When the (110) surface of thortveitite-type Mg2As2O7 (C2/m) (10.3 Å film) is calculated with MACE-MPA-0+D3(BJ) (machine-learned potential) (remark: doubtful: the cells may differ in a second way, such as a distortion that only some of them made, so their differences needn't come from the stated change), the E_surf is 0.68 J/m².
We ran WC on a Pt2Mo-type VNi₂(001) slab (Immm, no. 71) (15.0 Å thick layer) (remark: doubtful: it includes the strain energy of another functional's geometry) and found that its E_surf is 3.04 J/m².